Calculated properties

With r2SCAN+D3(BJ), we obtain for Si$_{\mathrm{Al}}$ (5-fold site) in La-Ag-Al compound LaAgAl$_{3}$ in I4mm (substitution level 1/27) (remark: doubtful) a substitution energy of -0.21 eV.